Simulation summary

crystal; space group; system; theory; remark; result
Pb3 S2 Te1; P-1, triclinic; I_Te defect, 1 of 4 replaced; GGA-PBEsol; doubtful; substitution energy -0.12 eV
Ag1 O6 Pt3; Cmmm, orthorhombic; -; rSCAN; doubtful; N(E) within ~0.4 eV of E_F 0.371 states/eV per atom
In1 Pt2 Sc1; -; (110) surface slab, about 9 Å thick, with gallium in place of the outermost indium; HSE06; -; N(E) within ~0.2 eV of E_F 0.307 states/eV per atom
W5Si3 (pentatungsten trisilicide); C2/c, monoclinic; -; r2SCAN+SOC; -; N(E) within ~0.4 eV of E_F 0.554 states/eV per atom